* wolframite-type ScTaO4 [P2/c], Ge substituting for Sc, 1 in 4: r²SCAN lattice constant a 4.766 Å, lattice constant b 5.668 Å, lattice constant c 5.097 Å, mean distance from the doped site to its 6 nearest neighbours 2.041 Å, change in volume per atom -1.454 %
* trigonal SrH₂S₂ [P-3m1, no. 164], 2D sheet, 2 layers: HSE06+D3 electron affinity 1.11 eV
* monoclinic vanadium sulfide (V₅S₈) [C2/m, no. 12], zinc on the sulfur site (Zn_S) (site 2 of 3), 1 in 16: MACE-MPA-0 (machine-learned potential) substitution energy 1.85 eV
* hexagonal intermetallic Ba₄SrIn₆ [P-6m2, no. 187], gallium on the indium site (Ga_In) (10-fold site), 1 in 18: r²SCAN+SOC (remark: doubtful: it includes the strain energy of another functional's geometry) substitution energy 0.16 eV
* trigonal tantalum tungsten molybdenum carbide (TaWMo₂C₄) [P3m1, no. 156], (11-20) facet, 4.4 Å film: vdW-DF3-opt2 work function 4.57 eV
* Cs2Te3 [Cmc21], (110) surface, 13.7 Å film: PBEsol surface energy 0.17 J/m²
* cubic hafnium gold sulfide (Hf₄AuS₈) [F-43m, no. 216]: WC density of states within about 0.4 eV of the Fermi level 0.284 states/eV per atom
* tetragonal potassium barium platinum oxide (K₂BaPtO₄) [I-4m2, no. 119]: r²SCAN lattice constant a 6.300 Å, lattice constant c 6.996 Å